DFT results

r2SCAN+rVV10 gives rock-salt SrO with 1 Be for Sr in 16 formula units (stress-free) (remark: not checked against measurements) an energy relative to 0.937 rock-salt SrO + 0.063 wurtzite BeO of 128.6 meV per formula unit.